Task: estimate the LDA result for Sb substituting for Sn (site 2 of 2) in Sn3GeO8 (Immm) (1 in 6).
Answer: lattice constant a 6.281 Å, lattice constant b 6.613 Å, lattice constant c 6.602 Å, mean distance from the doped site to its 6 nearest neighbours 2.036 Å and change in volume per atom 1.642 %

Q: What does WC give for NbTiGe4 (No. 22)?
A: The density of states within about 0.4 eV of the Fermi level is 0.347 states/eV per atom.

Q: What does PBE give for an isolated sheet of InSb (No. 129) (4L)?
A: The work function is 4.67 eV.
Experiment gives InSb (F-43m) a work function of 4.62 eV.

Task: estimate the PBE result for an arsenic-on-silicon substitution (AsSi) in Cr3Si-type Mo3Si (1 in every 8 substituted).
Answer: substitution energy 1.18 eV

Task: estimate the r2SCAN result for the (11-20) surface plane of ordered PbS0.5Te0.5 (No. 166) (8.7 Å thin film).
Answer: ionization energy 4.85 eV

Task: estimate the PBE result for the (110) surface plane of GaP (15.4 Å thin film) (remark: doubtful: it includes the strain energy of another functional's geometry).
Answer: surface energy 0.75 J/m2
Experiment gives it a surface energy of 1.9 J/m² (zinc-blende, (110) face).

Task: estimate the PBE+D3(BJ) result for MoTaS3Se (No. 156) (remark: doubtful).
Answer: density of states within about 0.4 eV of the Fermi level 0.352 states/eV per atom

Task: estimate the PBEsol result for a neutral F interstitial in WMoSeTe3 (P3m1) (24-atom cell) (remark: doubtful: the moment doesn't fit the electron count, so bands are partly filled on this k-mesh).
Answer: net spin moment of the cell 0.558 μB and largest spin moment on one atom 0.187 μB

Task: estimate the PBE result for the (10-10) surface plane of CoTiSi (No. 189) (15.6 Å thin film).
Answer: work function 3.90 eV

Task: estimate the r2SCAN result for the (11-20) surface plane of SnNaP (No. 186) (5.9 Å thin film).
Answer: ionization energy 4.32 eV

Task: estimate the PBEsol result for a neutral cadmium monovacancy (VCd) in ordered Cd0.25Mg0.75O (No. 6) (32-atom simulation cell, with respect to the elemental phases).
Answer: defect formation energy 5.09 eV

Task: estimate the LDA result for the (110) surface plane of Pt2Mo-type Ni2V (No. 71) (6.1 Å thin film).
Answer: density of states within about 0.2 eV of the Fermi level 0.964 states/eV per atom

Q: What does revPBE give for Ti2Ni2GeSi (Pmn21) (remark: doubtful: it includes the strain energy of another functional's geometry)?
A: The energy of formation is -0.72 eV/atom.

Task: estimate the PBEsol result for the (001) surface plane of pseudobrookite-type Ti2MgO5 (5.1 Å thin film) (remark: doubtful: it includes the strain energy of another functional's geometry).
Answer: surface energy 1.39 J/m2

Q: What does PBE give for Hg substituting for Ga in AlGa3P4 (P-43m) (16.7% Hg)?
A: The lattice constant a is 5.554 Å, the mean distance from the doped site to its 4 nearest neighbours is 2.506 Å and the change in volume per atom is 2.692 %.

Q: What does PBE+D3(BJ) give for an isolated sheet of MoWNbS6 (No. 8) (1-layer slab)?
A: The density of states within about 0.2 eV of the Fermi level is 0.380 states/eV per atom.